{"formula": "Ge-doped GaSb (F-43m, 5.5×10²⁰ cm⁻³, 3.12% of Sb sites substituted)", "case": "neutral dopants in a periodic supercell, lattice constants fixed at the undoped r2SCAN+rVV10 values, without SOC", "xc": "TASK on r²SCAN geometries", "remark": "not checked against measurements", "scattering potential of the dopant for valence band holes (product of cell volume and r.m.s. matrix element, wave vector change 0.52 Å⁻¹, 0.30 eV from the band edge) [eV Å³]": 33}
{"formula": "As-doped ZnTe (F-43m, 6.25% of Te sites substituted, 1.1×10²¹ cm⁻³)", "case": "neutral dopants in a periodic supercell, lattice constants fixed at the undoped r2SCAN+rVV10 values, without SOC", "xc": "HSE06 on r²SCAN geometries", "remark": "not checked against measurements", "scattering potential of the dopant for valence band holes (product of cell volume and r.m.s. matrix element, wave vector change 0.73 Å⁻¹, 0.23 eV from the band edge) [eV Å³]": 69}
{"formula": "Be-doped BAs (F-43m, 3.12% of B sites substituted, 1.1×10²¹ cm⁻³)", "case": "neutral dopants arranged periodically, fixed undoped r2SCAN cell, without spin-orbit interaction", "xc": "HSE06 on r²SCAN geometries", "remark": "not checked against measurements", "scattering potential of the dopant for valence band holes (product of cell volume and r.m.s. matrix element, wave vector change 0.66 Å⁻¹, 0.48 eV from the band edge) [eV Å³]": 58}
{"formula": "SiGe (F-43m) with Be on 6.25% of the Si sites (1.5×10²¹ cm⁻³)", "case": "ordered alloy, periodic array of neutral dopants, at the undoped r2SCAN lattice, no spin-orbit coupling", "xc": "HSE06 on r²SCAN geometries", "remark": "not checked against measurements", "scattering potential of the dopant for valence band holes (product of cell volume and r.m.s. matrix element, wave vector change 0.80 Å⁻¹, 0.36 eV from the band edge) [eV Å³]": 120}
{"formula": "GaP (F-43m) with Cd on 6.25% of the Ga sites (1.5×10²¹ cm⁻³)", "case": "periodic array of neutral dopants, at the undoped r2SCAN lattice, no spin-orbit coupling", "xc": "LAK on r²SCAN geometries", "remark": "not checked against measurements", "scattering potential of the dopant for valence band holes (product of cell volume and r.m.s. matrix element, wave vector change 0.81 Å⁻¹, 0.29 eV from the band edge) [eV Å³]": 100}
{"formula": "2H-MoTe2 (P63/mmc) with Ta on 2% of the Mo sites (2.6×10²⁰ cm⁻³)", "case": "bulk layered crystal, periodic array of neutral dopants, at the undoped r2SCAN+rVV10 lattice, no spin-orbit coupling", "xc": "r²SCAN on r²SCAN+rVV10 geometries", "remark": "not checked against measurements", "scattering potential of the dopant for valence band holes (product of cell volume and r.m.s. matrix element, wave vector change 1.08 Å⁻¹, 0.10 eV from the band edge) [eV Å³]": 30}
{"formula": "Si-doped AlAs (F-43m, 6.8×10²⁰ cm⁻³, 3.12% of As sites substituted)", "case": "neutral dopants arranged periodically, fixed undoped r2SCAN cell, without spin-orbit interaction", "xc": "HSE06 on r²SCAN geometries", "remark": "not checked against measurements", "scattering potential of the dopant for valence band holes (product of cell volume and r.m.s. matrix element, wave vector change 0.55 Å⁻¹, 0.17 eV from the band edge) [eV Å³]": 100}
{"formula": "Ge-doped AlAs (F-43m, 6.8×10²⁰ cm⁻³, 3.12% of As sites substituted)", "case": "neutral dopants arranged periodically, fixed undoped r2SCAN cell, without spin-orbit interaction", "xc": "LAK on r²SCAN geometries", "remark": "not checked against measurements", "scattering potential of the dopant for valence band holes (product of cell volume and r.m.s. matrix element, wave vector change 0.55 Å⁻¹, 0.17 eV from the band edge) [eV Å³]": 120}
{"formula": "Be-doped GaAlAs₂ (P-4m2, 3.12% of Al sites substituted, 3.4×10²⁰ cm⁻³)", "case": "non-SOC calculation, ordered alloy host at its undoped r2SCAN lattice constants, periodic neutral impurity array", "xc": "LAK on r²SCAN geometries", "remark": "not checked against measurements", "scattering potential of the dopant for valence band holes (product of cell volume and r.m.s. matrix element, wave vector change 0.48 Å⁻¹, 0.17 eV from the band edge) [eV Å³]": 35}
{"formula": "Be-doped AlSb (F-43m, 5.4×10²⁰ cm⁻³, 3.12% of Al sites substituted)", "case": "neutral dopants in a periodic supercell, lattice constants fixed at the undoped r2SCAN+rVV10 values, without SOC", "xc": "r2SCAN", "remark": "not checked against measurements", "scattering potential of the dopant for valence band holes (product of cell volume and r.m.s. matrix element, wave vector change 0.51 Å⁻¹, 0.21 eV from the band edge) [eV Å³]": 31}
{"formula": "Be-doped GaAlAs₂ (P-4m2, 6.25% of Al sites substituted, 6.8×10²⁰ cm⁻³)", "case": "non-SOC calculation, ordered alloy host at its undoped r2SCAN lattice constants, periodic neutral impurity array", "xc": "r2SCAN", "remark": "not checked against measurements", "scattering potential of the dopant for valence band holes (product of cell volume and r.m.s. matrix element, wave vector change 0.55 Å⁻¹, 0.21 eV from the band edge) [eV Å³]": 9}
{"formula": "C-doped AlAs (F-43m, 6.8×10²⁰ cm⁻³, 3.12% of As sites substituted)", "case": "neutral dopants arranged periodically, fixed undoped r2SCAN cell, without spin-orbit interaction", "xc": "r2SCAN", "remark": "not checked against measurements", "scattering potential of the dopant for valence band holes (product of cell volume and r.m.s. matrix element, wave vector change 0.55 Å⁻¹, 0.17 eV from the band edge) [eV Å³]": 54}